| compound | space group | system | theory | remark | result |
|---|---|---|---|---|---|
| Tl2SeBr6 | I4/m | neutral Se-on-Br antisite (site 1 of 2), 36-atom cell | DSH | doubtful | theoretical width of the largest electronic gap close to E_F 1.820 eV |
| N1 Sb1 Zn1 | Cm | - | r²SCAN+D3(BJ) | doubtful: the average over energy may be far from the value at the Fermi level itself, and can even change the other way | DOS within ~0.4 eV of E_F 0.168 states/eV per atom |
| Ca12Sn2SiGeO4 | Pmm2 | - | PBE0 | doubtful: it includes the strain energy of another functional's geometry | excess enthalpy over a mechanical mixture of Pmma Ca6SnGeO2 and Pmma Ca6SnSiO2 0.002 meV atom⁻¹ |
| Cd3 Mg1 S2 Se2 | R3m | silver at the magnesium position, 1 out of 4 | HSE06 | doubtful | total magnetic moment per cell 1 Bohr magnetons |